{"formula": "reactant complex of the gas-phase ligand exchange Ru(EtCp)(dmpd) + Al(CH3)3 → Ru(EtCp)(CH3) + Al(dmpd)(CH3)2", "case": "singlet; dmpd: 2,4-dimethylpentadienyl", "xc": "ωB97X-D3(BJ)", "Ru-C distance (bond that the reaction breaks) [Å]": 2.14, "Ru-C Mayer bond order (bond that the reaction breaks)": 2.93, "Al-C distance (bond that the reaction breaks) [Å]": 1.99, "Al-C Mayer bond order (bond that the reaction breaks)": 1.06, "Ru-C distance (bond that the reaction forms) [Å]": 3.84, "Ru-C Mayer bond order (bond that the reaction forms)": 0.00}
{"formula": "gas-phase reaction Ru(C2H5)Cp(CO)2 + C6H5OH → Ru(OC6H5)(C2H5)(CO)2 + CpH", "case": "second reactant: a molecular model of a phenolic hydroxyl; surface modeled: an oxidised carbon mask, or a resist", "xc": "ωB97X-D3(BJ)", "Ru-C distance (reacting bond in the first reactant) [Å]": 2.25, "Ru-C Mayer bond order (reacting bond in the first reactant)": 1.82, "Hirshfeld charge on the Ru in the first reactant [e]": 0.33, "H-O distance (reacting bond in the second reactant) [Å]": 0.96, "H-O Mayer bond order (reacting bond in the second reactant)": 0.96}
{"formula": "gaseous Ru(CO)4(PEt3)", "xc": "PBE0-D3(BJ)", "Ru-C distance (centre to ligand) [Å]": 1.920, "Ru-P distance (centre to ligand) [Å]": 2.367, "intrinsic atomic orbital charge on the central Ru [e]": 0.43, "Bader charge on the central Ru [e]": 0.59}
{"formula": "gas-phase ligand exchange Ru(C2H5)Cp(CO)2 + AlH3 → RuHCp(CO)2 + AlH2(C2H5)", "xc": "ωB97X-D3(BJ)", "Ru-C distance (reacting bond in the first reactant) [Å]": 2.13, "Ru-C Mayer bond order (reacting bond in the first reactant)": 0.91, "Hirshfeld charge on the Ru in the first reactant [e]": 0.33, "Al-H distance (reacting bond in the second reactant) [Å]": 1.59, "Al-H Mayer bond order (reacting bond in the second reactant)": 0.95, "Hirshfeld charge on the Al in the second reactant [e]": 0.49}
{"formula": "transition state of the gas-phase reaction Ru(cyclo[CHCHCHCHN])(EtCp) + SiH(NH2)3 → RuH(cyclo[CHCHCHCHN]) + Si(NH2)3(cyclo[C(CH2CH3)CHCHCHCH])", "case": "singlet path; second reactant: a molecular model of a hydride on nitride; surface modeled: silicon nitride", "xc": "ωB97X-D3(BJ)", "remark": "another of the model's groups binds in the highest saddle, which may lie too low", "Ru-C distance (breaking bond) [Å]": 2.29, "Ru-C Mayer bond order (breaking bond)": 0.73, "Si-H distance (breaking bond) [Å]": 1.70, "Si-H Mayer bond order (breaking bond)": 0.45, "Ru-H distance (forming bond) [Å]": 1.67, "Ru-H Mayer bond order (forming bond)": 0.49}
{"formula": "transition state of the gas-phase reaction Ru(C2H5)Cp(CO)2 + Si(OH)(OSiH3)3 → RuCp(OH)(CO)2 + Si(OSiH3)3(CH2CH3)", "case": "singlet path; second reactant: a molecular model of a lone silanol; surface modeled: silica", "xc": "ωB97X-D3(BJ)", "Ru-C distance (breaking bond) [Å]": 3.06, "Ru-C Mayer bond order (breaking bond)": 0.11, "Si-O distance (breaking bond) [Å]": 1.73, "Si-O Mayer bond order (breaking bond)": 0.99, "Ru-O distance (forming bond) [Å]": 2.68, "Ru-O Mayer bond order (forming bond)": 0.16}
{"formula": "reactant complex of the gas-phase reaction Ru(EtCp)(dmpd) + Si(OH)(NH2)3 → Ru(OSi(NH2)3)(EtCp) + Hdmpd", "case": "singlet; second reactant: a molecular model of a silanol on nitride; surface modeled: silicon nitride; Hdmpd: 2,4-dimethyl-1,3-pentadiene, dmpd: 2,4-dimethylpentadienyl", "xc": "ωB97X-D3(BJ)", "Ru-C distance (bond that the reaction breaks) [Å]": 2.14, "Ru-C Mayer bond order (bond that the reaction breaks)": 2.96, "H-O distance (bond that the reaction breaks) [Å]": 0.97, "H-O Mayer bond order (bond that the reaction breaks)": 0.84, "Ru-O distance (bond that the reaction forms) [Å]": 3.62, "Ru-O Mayer bond order (bond that the reaction forms)": 0.03}
{"formula": "reactant complex of the gas-phase ligand exchange RuCp2 + AlCl3 → RuCpCl + AlCpCl2", "case": "spin singlet", "xc": "ωB97X-D3(BJ)", "Ru-C distance (bond that the reaction breaks) [Å]": 2.15, "Ru-C Mayer bond order (bond that the reaction breaks)": 2.28, "Al-Cl distance (bond that the reaction breaks) [Å]": 2.10, "Al-Cl Mayer bond order (bond that the reaction breaks)": 1.17, "Ru-Cl distance (bond that the reaction forms) [Å]": 5.04, "Ru-Cl Mayer bond order (bond that the reaction forms)": 0.00}
{"formula": "gaseous RuMeF2⁺", "case": "quintet, cation of: difluoro(methyl)ruthenium", "xc": "ωB97X-D3(BJ)", "remark": "a ground state's spin is unsure", "Ru-C distance [Å]": 2.007, "Ru-F distance (center to ligand) [Å]": 1.818, "C-Ru-F angle [degrees]": 97, "F-Ru-F angle [degrees]": 166}
{"formula": "the product complex of the gas-phase silylation Ru(dmpd)2 + SiH4 → Ru(SiH3)(dmpd) + Hdmpd", "case": "singlet; Hdmpd: 2,4-dimethyl-1,3-pentadiene, dmpd: 2,4-dimethylpentadienyl", "xc": "ωB97X-D3(BJ)", "Ru-C distance (bond that the reaction breaks) [Å]": 2.15, "Ru-C Mayer bond order (bond that the reaction breaks)": 2.25, "H-Si distance (bond that the reaction breaks) [Å]": 2.77, "H-Si Mayer bond order (bond that the reaction breaks)": 0.00, "Ru-Si distance (bond that the reaction forms) [Å]": 2.36, "Ru-Si Mayer bond order (bond that the reaction forms)": 0.84}
{"formula": "gaseous RuCp2", "case": "name: bis(cyclopentadienyl)ruthenium", "xc": "ωB97X-D3(BJ)", "Ru-C distance (center to ligand) [Å]": 2.167, "Cp-Ru-Cp angle [degrees]": 180}
{"formula": "gaseous Ru(CO)4(PF3)", "xc": "PBE0-D3(BJ)", "Ru-C distance (centre to ligand) [Å]": 1.939, "Ru-P distance (centre to ligand) [Å]": 2.235, "intrinsic atomic orbital charge on the central Ru [e]": 0.34, "Bader charge on the central Ru [e]": 0.55}
{"formula": "the reactant complex of the gas-phase ligand exchange Ru(C2H5)Cp(CO)2 + AlH3 → RuH(C2H5)(CO)2 + AlH2Cp", "case": "singlet", "xc": "ωB97X-D3(BJ)", "Ru-C distance (bond that the reaction breaks) [Å]": 2.23, "Ru-C Mayer bond order (bond that the reaction breaks)": 2.04, "Al-H distance (bond that the reaction breaks) [Å]": 1.60, "Al-H Mayer bond order (bond that the reaction breaks)": 0.94, "Ru-H distance (bond that the reaction forms) [Å]": 3.46, "Ru-H Mayer bond order (bond that the reaction forms)": 0.00}
{"formula": "gaseous Ru(dmp)2", "case": "dmp: 3-dimethylaminopropyl", "xc": "PBE0-D3(BJ)", "Ru-C distance (centre to ligand) [Å]": 1.993, "Ru-N distance (centre to ligand) [Å]": 2.173, "intrinsic atomic orbital charge on the central Ru [e]": 0.25, "Bader charge on the central Ru [e]": 0.51}
{"formula": "gaseous Ru(CO)(NH3)⁺", "case": "quartet, cation of: ammine(carbonyl)ruthenium", "xc": "ωB97X-D3(BJ)", "remark": "a ground state's spin is unsure", "Ru-C distance [Å]": 1.957, "Ru-N distance [Å]": 2.199, "C-Ru-N angle [degrees]": 180}
{"formula": "transition state of the gas-phase reaction Ru(C2H5)Cp(CO)2 + SiH(OSiH3)3 → Ru(Si(OSiH3)3)Cp(CO)2 + C2H6", "case": "singlet path; second reactant: a molecular model of a hydride; surface modeled: silica", "xc": "ωB97X-D3(BJ)", "Ru-C distance (breaking bond) [Å]": 2.20, "Ru-C Mayer bond order (breaking bond)": 0.74, "H-Si distance (breaking bond) [Å]": 2.19, "H-Si Mayer bond order (breaking bond)": 0.10, "Ru-Si distance (forming bond) [Å]": 2.29, "Ru-Si Mayer bond order (forming bond)": 1.03}
{"formula": "exchange reaction RuF5(g) + Zn(C2H5)2(g) → Ru(C2H5)F4(g) + Zn(C2H5)F(g)", "xc": "ωB97X-D3(BJ)", "Ru-C distance (new bond in the first product) [Å]": 2.05, "Ru-C Mayer bond order (new bond in the first product)": 0.97, "Hirshfeld charge on the Ru in the first product [e]": 0.87, "Zn-F distance (new bond in the second product) [Å]": 1.76, "Zn-F Mayer bond order (new bond in the second product)": 0.79, "Hirshfeld charge on the Zn in the second product [e]": 0.56}
{"formula": "transition state of the gas-phase protolysis Ru(EtCp)(dmpd) + CH3OH → Ru(CH3O)(EtCp) + Hdmpd", "case": "singlet path; Hdmpd: 2,4-dimethyl-1,3-pentadiene, dmpd: 2,4-dimethylpentadienyl", "xc": "ωB97X-D3(BJ)", "Ru-C distance (breaking bond) [Å]": 2.11, "Ru-C Mayer bond order (breaking bond)": 1.95, "H-O distance (breaking bond) [Å]": 1.24, "H-O Mayer bond order (breaking bond)": 0.39, "Ru-O distance (forming bond) [Å]": 2.09, "Ru-O Mayer bond order (forming bond)": 0.41}
{"formula": "gas-phase ligand exchange Ru(EtCp)(dmpd) + AlH3 → RuH(dmpd) + AlH2(EtCp)", "case": "dmpd: 2,4-dimethylpentadienyl", "xc": "ωB97X-D3(BJ)", "Ru-C distance (reacting bond in the first reactant) [Å]": 2.18, "Ru-C Mayer bond order (reacting bond in the first reactant)": 2.23, "Hirshfeld charge on the Ru in the first reactant [e]": 0.34, "Al-H distance (reacting bond in the second reactant) [Å]": 1.59, "Al-H Mayer bond order (reacting bond in the second reactant)": 0.95, "Hirshfeld charge on the Al in the second reactant [e]": 0.49}
{"formula": "gas-phase ligand exchange Ru(EtCp)2 + AlH3 → RuH(EtCp) + AlH2(EtCp)", "xc": "ωB97X-D3(BJ)", "Ru-C distance (reacting bond in the first reactant) [Å]": 2.16, "Ru-C Mayer bond order (reacting bond in the first reactant)": 2.42, "Hirshfeld charge on the Ru in the first reactant [e]": 0.30, "Al-H distance (reacting bond in the second reactant) [Å]": 1.59, "Al-H Mayer bond order (reacting bond in the second reactant)": 0.95, "Hirshfeld charge on the Al in the second reactant [e]": 0.49}
{"formula": "reactant complex of the gas-phase reaction RuCp2 + Si(OH)4 → Ru(OSi(OH)3)Cp + CpH", "case": "singlet; second reactant: a molecular model of a silanol, in a model with no Si-H; surface modeled: silica", "xc": "ωB97X-D3(BJ)", "Ru-C distance (bond that the reaction breaks) [Å]": 2.16, "Ru-C Mayer bond order (bond that the reaction breaks)": 2.49, "H-O distance (bond that the reaction breaks) [Å]": 0.97, "H-O Mayer bond order (bond that the reaction breaks)": 0.88, "Ru-O distance (bond that the reaction forms) [Å]": 3.61, "Ru-O Mayer bond order (bond that the reaction forms)": 0.00}
{"formula": "gas-phase protolysis Ru(EtCp)(dmpd) + N2H4 → Ru(NH2NH)(EtCp) + Hdmpd", "case": "Hdmpd: 2,4-dimethyl-1,3-pentadiene, dmpd: 2,4-dimethylpentadienyl", "xc": "ωB97X-D3(BJ)", "Ru-C distance (reacting bond in the first reactant) [Å]": 2.13, "Ru-C Mayer bond order (reacting bond in the first reactant)": 2.96, "Hirshfeld charge on the Ru in the first reactant [e]": 0.34, "H-N distance (reacting bond in the second reactant) [Å]": 1.02, "H-N Mayer bond order (reacting bond in the second reactant)": 0.99}
{"formula": "the product complex of the gas-phase silylation Ru(EtCp)2 + SiH4 → Ru(EtCp)(SiH3) + EtCpH", "case": "singlet; EtCpH: 1-ethylcyclopentadiene", "xc": "ωB97X-D3(BJ)", "Ru-C distance (bond that the reaction breaks) [Å]": 2.11, "Ru-C Mayer bond order (bond that the reaction breaks)": 2.31, "H-Si distance (bond that the reaction breaks) [Å]": 2.49, "H-Si Mayer bond order (bond that the reaction breaks)": 0.00, "Ru-Si distance (bond that the reaction forms) [Å]": 2.38, "Ru-Si Mayer bond order (bond that the reaction forms)": 0.81}
{"formula": "gas-phase reaction RuCp2 + Si(OH)3(Si(OH)3) → Ru(Si(OH)3)Cp + Si(OH)3(cyclo[CHCHCHCHCH])", "case": "second reactant: a molecular model of an oxygen vacancy, which is an Si-Si bond; surface modeled: silica", "xc": "ωB97X-D3(BJ)", "Ru-C distance (reacting bond in the first reactant) [Å]": 2.17, "Ru-C Mayer bond order (reacting bond in the first reactant)": 2.44, "Hirshfeld charge on the Ru in the first reactant [e]": 0.30, "Si-Si distance (reacting bond in the second reactant) [Å]": 2.32, "Si-Si Mayer bond order (reacting bond in the second reactant)": 0.88, "Hirshfeld charge on the Si at the reaction site in the second reactant [e]": 0.42}